{"compound": "non-crystalline InGaZnO4 formed by cooling at 270 kelvin per picosecond", "system": "O atom (bonded to 2 In and 1 Ga; 3.06 Å from the defect) at an O vacancy holding one H (charge -1; as H on metal; the missing O was bonded to 2 In, 1 Ga and 1 Zn; nearest metals In at 1.9 Å, Ga at 1.9 Å, Zn at 2.0 Å, In at 2.7 Å and Ga at 3.6 Å)", "method": "HSE06 on r2SCAN geometries", "remark": "such values missed their lab check; a learned potential made the glass; it may ionize in a larger cell; metals trap two of the electrons, and in HSE06 such forms are almost never as stable as charge +1", "¹⁷O quadrupole coupling C_Q (eQV_zz/h) [MHz]": 6.02}